DFT results

formula, space group, case, functional, remark, result
La3AlCrSe7, "P1, No. 1", at 300 K, r2SCAN+rVV10, -, lattice thermal conductivity 0.65 W/(m K); isotopically pure lattice thermal conductivity 0.65 W/(m K); lattice thermal conductivity in 100 nm grains 0.57 W/(m K); lattice thermal diffusivity 0.42 mm²/s; isochoric heat capacity 1.54 MJ/(m³ K); heat capacity weighted anharmonic linewidth percent of frequency 4.1
Mn2Al3, "P4_132, No. 213", at 600 K, r2SCAN, "metallic, and in good metals electrons carry most of the heat; the lattice part leaves out scattering by electrons, so may be too high", lattice thermal conductivity 2.7 W/(m K); isotopically pure lattice thermal conductivity 2.7 W/(m K); lattice thermal conductivity in 100 nm grains 2.4 W/(m K); lattice thermal diffusivity 0.95 mm²/s; isochoric heat capacity 2.88 MJ/(m³ K); heat capacity weighted anharmonic linewidth percent of frequency 2.4
SrNi2(PO4)2, "P-1, No. 2", at 300 K, r2SCAN+U, -, lattice thermal conductivity 2.4 W/(m K); isotopically pure lattice thermal conductivity 2.4 W/(m K); lattice thermal conductivity in 100 nm grains 1.8 W/(m K); lattice thermal diffusivity 0.97 mm²/s; isochoric heat capacity 2.45 MJ/(m³ K); heat capacity weighted anharmonic linewidth percent of frequency 3.2
GaNbO4, Pnc2, at 300 K, r2SCAN, -, lattice thermal conductivity (a) 6.0 W/(m K); lattice thermal conductivity (b) 5.7 W/(m K); lattice thermal conductivity (c) 3.6 W/(m K)